| Crystal | Space group | Case | Functional | Site spin magnetisation (Voronoi-cell integration) [electrons] |
|---|---|---|---|---|
| monoclinic HfO2 | P21/c | Lu on Hf's site next to interstitial Li, charge +1, spin 1/2, about C1 symmetry, nucleus: Hf with 7 O at 2.04 to 2.22 Å, 2.14 Å from the atom with the most spin | r²SCAN on HSE06 geometries | -0.013 |